Calculated properties

crystal	symmetry	functional	remark	result
hexagonal ordered Zr0.5Ti0.5N	P-6m2, no. 187	LDA	doubtful	mean Fermi velocity ⟨vF⟩ 4.263 10⁵ m/s
rhombohedral FeCoC2O6	R-3, no. 148	PBE+U	doubtful	density of electronic states g(E) within roughly 0.4 eV on either side of the Fermi level 0.075 states/eV per atom; spin polarization near the Fermi level -100 %